{"formula": "rhombohedral InGeBr3", "sg": "R-3", "xc": "MACE-MPA-0 (machine-learned potential)", "remark": "doubtful: it relaxed to a cell whose proportions differ from the given one's by over 8%", "lowest zone-centre optic mode frequency (negative when imaginary) [cm^-1]": 13.44}
{"formula": "tetragonal RbK4CuO2Se", "sg": "P4/mmm", "xc": "r2SCAN meta-GGA", "calculated largest gap near E_F [eV]": 1.458, "calculated HOMO-LUMO energy gap ΔE_HL [eV]": 1.458}
{"formula": "ScAl2N3", "sg": "I-4m2", "case": "Si substituting for Al, 1 in 10", "xc": "TASK", "remark": "doubtful", "total magnetization of the cell [μB]": 0.333, "maximum site-projected spin moment [μB]": 0.037}
{"formula": "monoclinic ZrTi6Sn4", "sg": "C2/m", "xc": "r2SCAN meta-GGA", "a-axis lattice constant [Å]": 9.875, "b-axis lattice constant [Å]": 5.702, "lattice parameter c [Å]": 8.205}
{"formula": "orthorhombic HfTiV2O8(100)", "sg": "Cmmm", "case": "9.7-Å-thick slab", "xc": "DFT (PBEsol)", "total magnetic moment per atom [μB/atom]": 0.2}
{"formula": "tetragonal TaW4Ir5", "sg": "P4/mmm", "xc": "PET-OMat-S (machine-learned potential)", "bulk modulus [GPa]": 310}
{"formula": "tetragonal CdPbP2", "sg": "I-42d", "xc": "r2SCAN meta-GGA", "polycrystalline shear modulus in the Voigt-Reuss-Hill approximation [GPa]": 26.36, "E_VRH [GPa]": 68.37, "elastic stiffness constant C11 [GPa]": 77.69, "elastic stiffness constant C12 [GPa]": 45.44, "elastic stiffness constant C13 [GPa]": 45.06, "elastic stiffness constant C33 [GPa]": 78.22}
{"formula": "monoclinic dipotassium pentaselenide (K2Se5)", "sg": "C2/m", "case": "neutral missing K atom (v_K), supercell size: 28 atoms, chemical potential limit: K-rich", "xc": "r2SCAN+D4", "formation energy [eV]": 3.1}
{"formula": "Sc2Zr3N4", "sg": "P-3m1", "xc": "DFT-LDA", "remark": "doubtful", "mean density of states in a window of roughly ±0.2 eV centred on E_F [states/eV per atom]": 0.393}
{"formula": "triclinic Ga5Al2N5P2", "sg": "P1", "case": "neutral missing Al atom (v_Al) (4-fold site), 28-site supercell, all Δμ = 0 relative to the elemental phases", "xc": "r2SCAN+D3(BJ)", "remark": "doubtful: it includes the strain energy of another functional's geometry", "formation energy [eV]": 4.9}
{"formula": "rhombohedral Li2AgInCl6", "sg": "R3", "case": "Sn replacing In (Sn_In), 1/4 substitution", "xc": "HSE06 hybrid DFT", "calculated HOMO-LUMO energy gap ΔE_HL [eV]": 0.933, "total magnetization of the cell [μB]": 1, "maximum site-projected spin moment [μB]": 0.299}
{"formula": "trigonal Cu2Al3", "sg": "P-3m1", "xc": "MN15-L", "mean density of states in a window of roughly ±0.4 eV centred on E_F [states/eV per atom]": 0.232}
{"formula": "Mg3V2O8", "sg": "R-3m", "xc": "PET-OMAD-S+D3(BJ) (machine-learned potential)", "bulk modulus [GPa]": 126}
{"formula": "MgLu2TiO6", "sg": "P21/c", "case": "(010) surface, 11.1 Å film", "xc": "SevenNet-l3i5 (machine-learned potential)", "surface energy σ [J/m2]": 1.2}
{"formula": "FeTi2O5", "sg": "P-1", "case": "S substituting for O (next to 2 Fe and 2 Ti), 1 in 20", "xc": "DFT (PBEsol)", "remark": "doubtful: it relaxed to a cell whose proportions differ from the given one's by over 8%", "total magnetization of the cell [μB]": 0.000, "maximum site-projected spin moment [μB]": 3.334}
{"formula": "monoclinic Ag4CuAl3(110)", "sg": "P2/m", "case": "4.9-Å-thick slab", "xc": "DFT-LDA", "mean density of states in a window of roughly ±0.2 eV centred on E_F [states/eV per atom]": 0.336}
{"formula": "orthorhombic Mg3CdF8", "sg": "Cmmm", "case": "neutral missing Mg atom (v_Mg) (site 1 of 2), supercell of 24 atoms", "xc": "DFT (PBEsol)", "remark": "doubtful: the moment doesn't fit the electron count, so bands are partly filled on this k-mesh", "calculated largest gap near E_F [eV]": 5.188, "calculated HOMO-LUMO energy gap ΔE_HL [eV]": 0.000}
{"formula": "Cd4Sn2SeS7", "sg": "Pm", "xc": "MS2", "remark": "doubtful: it includes the strain energy of another functional's geometry", "formation energy [eV per atom]": -0.5}
{"formula": "Cu3Si", "sg": "Pm-3m", "case": "(111) surface, 10.4 Å film", "xc": "OFR2", "electron work function [eV]": 4.8}
{"formula": "Y5AuSe4", "sg": "I4/m", "case": "(100) surface, 4.5 Å film", "xc": "SevenNet-l3i5 (machine-learned potential)", "surface energy σ [J/m2]": 0.7}
{"formula": "ScFeAl5", "sg": "P4/mmm", "case": "neutral Al vacancy (11-fold site), 28-atom cell", "xc": "v2-sregTM", "remark": "doubtful: the average over energy may be far from the value at the Fermi level itself, and can even change the other way", "mean density of states in a window of roughly ±0.4 eV centred on E_F [states/eV per atom]": 0.485}
{"formula": "tetragonal Ta2MnFe", "sg": "P4/mmm", "xc": "DFT (PBEsol)", "formation energy [eV per atom]": -0.2}
{"formula": "orthorhombic Nb4N3", "sg": "Fmmm", "xc": "r2SCAN meta-GGA", "mean density of states in a window of roughly ±0.4 eV centred on E_F [states/eV per atom]": 0.378}
{"formula": "V2MoPd", "case": "(110) film, about 11 Å thick, with Zn for the outermost Pd", "xc": "DFT (PBEsol)", "electron work function [eV]": 4.8}